DFT results

formula  symmetry  case  functional  remark  result
β-Si3N4  P63/m  O on N's site next to O on N's site, charge 0, on the N site with 3 Si at 1.73 to 1.74 Å  r²SCAN  such values missed their lab check  initial-state chemical shift of the nitrogen 1s binding energy for one atom 2.4 Å from the centre of the defect, referenced to the perfect lattice -0.17 eV; initial-state chemical shift of the nitrogen 1s binding energy for one atom 2.6 Å from the centre of the defect, referenced to the perfect lattice 0.08 eV; initial-state chemical shift of the nitrogen 1s binding energy for one atom 2.7 Å from the centre of the defect, referenced to the perfect lattice 0.18 eV; initial-state N 1s core-level binding-energy shift relative to the perfect crystal (single atom 2.8 Å from the defect center, lower value of the 2 inequivalent sites at that distance) -0.13 eV; initial-state N 1s core-level binding energy shift relative to the pristine crystal for an atom 2.8 Å from the defect center (higher value of 2 inequivalent site types at that distance) 0.24 eV; initial-state chemical shift of the nitrogen 1s binding energy for one atom 3.2 Å from the centre of the defect, referenced to the perfect lattice -0.13 eV
gallium mononitride (GaN)  -  v_Ga-Al_Ga pair, q = -3  r²SCAN  such values missed their lab check  initial-state chemical shift of the nitrogen 1s binding energy for one atom 1.2 Å from the centre of the defect, referenced to the perfect lattice -2.93 eV; N 1s core-electron binding energy shift ΔCEBE referenced to defect-free bulk (initial-state model, mean of 2 atoms at a distance of 2.5 Å from the defect centre) -1.23 eV; N 1s core-electron binding energy shift ΔCEBE referenced to defect-free bulk (initial-state model, mean of 2 atoms at a distance of 2.7 Å from the defect centre) -2.55 eV; initial-state chemical shift of the nitrogen 1s binding energy for one atom 3.4 Å from the centre of the defect, referenced to the perfect lattice -1.20 eV; initial-state chemical shift of the nitrogen 1s binding energy for one atom 3.5 Å from the centre of the defect, referenced to the perfect lattice -2.53 eV
disilicon dinitride oxide (Si₂N₂O)  Cmc2₁, #36  v_O-v_O pair, q = 0  r²SCAN  such values missed their lab check  N 1s core-electron binding energy shift ΔCEBE referenced to defect-free bulk (initial-state model, mean of 2 atoms at a distance of 2.0 Å from the defect centre) 0.18 eV; N 1s core-electron binding energy shift ΔCEBE referenced to defect-free bulk (initial-state model, mean of 2 atoms at a distance of 2.6 Å from the defect centre) 0.11 eV; initial-state chemical shift of the nitrogen 1s binding energy for one atom 3.1 Å from the centre of the defect, referenced to the perfect lattice 0.16 eV; initial-state chemical shift of the nitrogen 1s binding energy for one atom 3.2 Å from the centre of the defect, referenced to the perfect lattice 0.16 eV; N 1s core-electron binding energy shift ΔCEBE referenced to defect-free bulk (initial-state model, mean of 2 atoms at a distance of 3.5 Å from the defect centre) 0.17 eV; N 1s core-electron binding energy shift ΔCEBE referenced to defect-free bulk (initial-state model, mean of 2 atoms at a distance of 3.7 Å from the defect centre) 0.10 eV
aluminium nitride (AlN)  -  Ir_Al, q = +2  r²SCAN  such values missed their lab check  N 1s core-electron binding energy shift ΔCEBE referenced to defect-free bulk (initial-state model, mean of 3 atoms at a distance of 1.9 Å from the defect centre) 2.82 eV; initial-state chemical shift of the nitrogen 1s binding energy for one atom 2.0 Å from the centre of the defect, referenced to the perfect lattice 2.50 eV; initial-state chemical shift of the nitrogen 1s binding energy for one atom 2.8 Å from the centre of the defect, referenced to the perfect lattice 1.58 eV
boron nitride (BN)  F-43m, #216  O_N, q = -1  r²SCAN  such values missed their lab check  N 1s core-electron binding energy shift ΔCEBE referenced to defect-free bulk (initial-state model, mean of 3 atoms at a distance of 2.4 Å from the defect centre) -0.26 eV; initial-state N 1s core-level binding energy shift relative to the pristine crystal, averaged over 2 atoms at 2.5 Å from the defect center (lower value of 2 inequivalent site types at that distance) -0.32 eV; initial-state ΔE_B(N 1s) w.r.t. perfect crystal (avg. of 4 atoms at r = 2.5 Å from defect center, higher-valued of 2 site types at this r) -0.22 eV; initial-state chemical shift of the nitrogen 1s binding energy for one atom 2.7 Å from the centre of the defect, referenced to the perfect lattice -1.02 eV; initial-state chemical shift of the nitrogen 1s binding energy for one atom 2.8 Å from the centre of the defect, referenced to the perfect lattice -0.66 eV; N 1s core-electron binding energy shift ΔCEBE referenced to defect-free bulk (initial-state model, mean of 2 atoms at a distance of 4.6 Å from the defect centre) -0.82 eV